Calculated properties

Compound	Symmetry	Method	Result
Au2 Mg1 Pd3	Cmmm, orthorhombic	r2SCAN meta-GGA	imaginary part of the dielectric constant due to interband transitions at 3 eV 10; imaginary part of the dielectric constant due to interband transitions at 5 eV 4.9
Co1 Fe1 Ti2	P4/mmm, tetragonal	r2SCAN meta-GGA	mean interband ε″ (800–2500 nm) 18